monoclinic ZrO2 (space group P21/c), C on O's site next to Sr on Zr's site, charge +2, on the O site with 3 Zr at 2.05 to 2.16 Å | r²SCAN | Bader atomic charge at a single Zr site (distance to defect centre: 4.0 Å): 2.59 e | Bader atomic charge at a single O site (distance to defect centre: 4.3 Å): -1.34 e | Bader atomic charge at a single O site (distance to defect centre: 4.4 Å): -1.33 e | Bader atomic charge at a single O site (distance to defect centre: 4.9 Å): -1.28 e | Bader atomic charge at a single O site (distance to defect centre: 5.3 Å): -1.34 e | average net Bader charge of 2 oxygen atoms at a distance of 5.8 Å from the defect centre: -1.33 e
one Zr atom on substrate-free monolayer 1H-MoTe2 with an isolated O_Te point defect in the top Te sublayer, where it lands from above | r2SCAN+rVV10 | net Bader charge of Zr: 1.51 e | d_min(Zr–O): 2.05 angstrom | d_min(Zr–Mo): 2.66 angstrom | d_min(Zr–Te): 2.74 angstrom